Formula; Space group; System; Method; Remark; Result
AgCuIn2Se4; I-42m, #121; valence-band holes; HSE06 + spin-orbit coupling; -; max. power factor/τ (Seebeck magnitude ≥ 100 μV/K, T = 300 K) 7.1 ×10¹⁰ W/(m K² s)
Sr2GeO4; P21/c, #14; valence-band holes; r2SCAN + spin-orbit coupling; The holes are so heavy that they may hop rather than move in bands, which the calculation assumes; (S²σ/τ)_max at T = 900 K 8.2 ×10¹⁰ W/(m K² s)
ZnS; P3m1, #156; free carriers (electrons); HSE06 + spin-orbit coupling; -; "(S²σ/τ)_max at T = 300 K 1.7 ×10¹⁰ W/(m K² s); (S²σ/τ)_max at T = 600 K 4.8 ×10¹⁰ W/(m K² s); (S²σ/τ)_max at T = 900 K 8.5 ×10¹⁰ W/(m K² s)"
KTaB2O6; Pmn21, #31; free carriers (electrons); r2SCAN + spin-orbit coupling; -; max. power factor/τ (Seebeck magnitude ≥ 100 μV/K, T = 300 K) 7.5 ×10¹⁰ W/(m K² s)
Ba5In4Te4S7; Imm2; electrons; HSE06 + spin-orbit coupling; -; "max. power factor/τ (Seebeck magnitude ≥ 100 μV/K, T = 300 K) 2.2 ×10¹⁰ W/(m K² s); max. power factor/τ (Seebeck magnitude ≥ 100 μV/K, T = 600 K) 8.8 ×10¹⁰ W/(m K² s); max. power factor/τ (Seebeck magnitude ≥ 100 μV/K, T = 900 K) 22 ×10¹⁰ W/(m K² s)"
WSeS; P-3m1; electrons; HSE06 + spin-orbit coupling; -; "(S²σ/τ)_max at T = 300 K 8.9 ×10¹⁰ W/(m K² s); (S²σ/τ)_max at T = 600 K 18 ×10¹⁰ W/(m K² s); (S²σ/τ)_max at T = 900 K 28 ×10¹⁰ W/(m K² s)"
2H-WS2; P63/mmc; holes; HSE06 + spin-orbit coupling; -; "(S²σ/τ)_max at T = 300 K 5.3 ×10¹⁰ W/(m K² s); (S²σ/τ)_max at T = 600 K 16 ×10¹⁰ W/(m K² s)"
PbCdO3; Pnma, #62; valence-band holes; r2SCAN + spin-orbit coupling; The undoped crystal's own electrons and holes change the coefficient by 10 μV/K or more up to 10¹⁹ per cm³ at 300 K, up to 10²⁰ at 600 K and up to 10²¹ at 900 K, and the second set's often at heavier doping and lower temperature too. Those values, of which some even have their sign reversed, hang on the gap, and on giving electrons and holes the same relaxation time. r2SCAN usually makes a gap too narrow; "(S²σ/τ)_max at T = 600 K 29 ×10¹⁰ W/(m K² s); (S²σ/τ)_max at T = 900 K 20 ×10¹⁰ W/(m K² s)"
MgSiO3; Pbca, #61; valence-band holes; r2SCAN + spin-orbit coupling; The holes are so heavy that they may hop rather than move in bands, which the calculation assumes; "(S²σ/τ)_max at T = 300 K 7.5 ×10¹⁰ W/(m K² s); (S²σ/τ)_max at T = 600 K 8.6 ×10¹⁰ W/(m K² s); (S²σ/τ)_max at T = 900 K 8.1 ×10¹⁰ W/(m K² s)"
LiH2AsO4; Pna21, #33; valence-band holes; HSE06 + spin-orbit coupling; The holes are so heavy that they may hop rather than move in bands, which the calculation assumes; "(S²σ/τ)_max at T = 300 K 6.8 ×10¹⁰ W/(m K² s); (S²σ/τ)_max at T = 600 K 6.0 ×10¹⁰ W/(m K² s); (S²σ/τ)_max at T = 900 K 5.2 ×10¹⁰ W/(m K² s)"
CsSmS2; R-3m, #166; valence-band holes; HSE06; -; (S²σ/τ)_max at T = 300 K 14 ×10¹⁰ W/(m K² s)
AlF3; P4/mbm, #127; valence-band holes; r2SCAN + spin-orbit coupling; -; "(S²σ/τ)_max at T = 300 K 20 ×10¹⁰ W/(m K² s); (S²σ/τ)_max at T = 600 K 32 ×10¹⁰ W/(m K² s); (S²σ/τ)_max at T = 900 K 38 ×10¹⁰ W/(m K² s)"
C4H12CaO10; P-1; holes; r2SCAN + spin-orbit coupling; The holes are so heavy that they may hop rather than move in bands, which the calculation assumes; "(S²σ/τ)_max at T = 300 K 6.9 ×10¹⁰ W/(m K² s); (S²σ/τ)_max at T = 600 K 7.5 ×10¹⁰ W/(m K² s); (S²σ/τ)_max at T = 900 K 6.6 ×10¹⁰ W/(m K² s)"
Ag2MgO4; I41/a, #88; valence-band holes; HSE06 + spin-orbit coupling; -; "(S²σ/τ)_max at T = 300 K 13 ×10¹⁰ W/(m K² s); (S²σ/τ)_max at T = 600 K 23 ×10¹⁰ W/(m K² s); (S²σ/τ)_max at T = 900 K 26 ×10¹⁰ W/(m K² s)"
W3Se2S4; P3m1; holes; HSE06 + spin-orbit coupling; -; "(S²σ/τ)_max at T = 300 K 2.7 ×10¹⁰ W/(m K² s); (S²σ/τ)_max at T = 600 K 5.7 ×10¹⁰ W/(m K² s); (S²σ/τ)_max at T = 900 K 13 ×10¹⁰ W/(m K² s)"
Ba3Ge2N2; P21/m, #11; free carriers (electrons); HSE06 + spin-orbit coupling; -; "(S²σ/τ)_max at T = 300 K 0.24 ×10¹⁰ W/(m K² s); (S²σ/τ)_max at T = 600 K 0.98 ×10¹⁰ W/(m K² s)"
C4H14F5N2Sc; Ibam, #72; free carriers (electrons); HSE06 + spin-orbit coupling; -; "(S²σ/τ)_max at T = 300 K 26 ×10¹⁰ W/(m K² s); (S²σ/τ)_max at T = 600 K 38 ×10¹⁰ W/(m K² s); (S²σ/τ)_max at T = 900 K 43 ×10¹⁰ W/(m K² s)"
Ba3CaBi2O9; P-3m1, #164; valence-band holes; HSE06 + spin-orbit coupling; -; "(S²σ/τ)_max at T = 300 K 31 ×10¹⁰ W/(m K² s); (S²σ/τ)_max at T = 600 K 53 ×10¹⁰ W/(m K² s); (S²σ/τ)_max at T = 900 K 61 ×10¹⁰ W/(m K² s)"
Lu2Ti2O7; C2/m, #12; valence-band holes; HSE06 + spin-orbit coupling; -; "(S²σ/τ)_max at T = 300 K 19 ×10¹⁰ W/(m K² s); (S²σ/τ)_max at T = 600 K 33 ×10¹⁰ W/(m K² s); (S²σ/τ)_max at T = 900 K 37 ×10¹⁰ W/(m K² s)"
LiYW2O8; P2/c; holes; HSE06 + spin-orbit coupling; -; "(S²σ/τ)_max at T = 300 K 8.7 ×10¹⁰ W/(m K² s); (S²σ/τ)_max at T = 600 K 16 ×10¹⁰ W/(m K² s); (S²σ/τ)_max at T = 900 K 18 ×10¹⁰ W/(m K² s)"
3R-CaGe2; -; valence-band holes; HSE06 + spin-orbit coupling; -; "(S²σ/τ)_max at T = 300 K 0.47 ×10¹⁰ W/(m K² s); (S²σ/τ)_max at T = 600 K 1.8 ×10¹⁰ W/(m K² s); (S²σ/τ)_max at T = 900 K 3.4 ×10¹⁰ W/(m K² s)"
AgNO3; Pbca; holes; HSE06 + spin-orbit coupling; -; "(S²σ/τ)_max at T = 600 K 8.5 ×10¹⁰ W/(m K² s); (S²σ/τ)_max at T = 900 K 9.9 ×10¹⁰ W/(m K² s)"
RbClO4; Pnma; holes; HSE06 + spin-orbit coupling; The holes are so heavy that they may hop rather than move in bands, which the calculation assumes; "(S²σ/τ)_max at T = 600 K 6.7 ×10¹⁰ W/(m K² s); (S²σ/τ)_max at T = 900 K 5.9 ×10¹⁰ W/(m K² s)"
Nd4Cu2O7; C2/m; holes; HSE06; -; "(S²σ/τ)_max at T = 300 K 11 ×10¹⁰ W/(m K² s); (S²σ/τ)_max at T = 600 K 15 ×10¹⁰ W/(m K² s); (S²σ/τ)_max at T = 900 K 18 ×10¹⁰ W/(m K² s)"